Computed values

## α-cristobalite SiO2(101) with 4.9 single silanols per nm², O atom (in C10H18HfNO; bonded to C and Hf; accepting an H bond from O) of the adsorbed product of the step O-Hf(C5H5)(NMe2)2* + iPrOH → O-Hf(C5H5)(NMe2)(OiPr)* + HNMe2 (earlier: HfCp(NMe2)3 binds at O-H and loses NMe2 as HNMe2), coverage 0.61 per nm²
PBEsol ΔSCF on r2SCAN+rVV10 geometries results
remark: not checked against measurements; the product may have lower forms
core-level O 1s binding-energy shift (relative to O bonded to H and C in gaseous iPrOH): -1.56 eV